Computed values

DD-RSH-CAM predicts that interstitial Co in Ga3AlP4 (P-43m) (an ordered alloy) (remark: this charge state isn't settled) has a shortest Co–P bond length, q = +2 of 2.40 Å, a shortest Co–Ga bond length, q = +1 of 2.50 Å and a shortest Co–P bond length, q = 0 of 2.41 Å.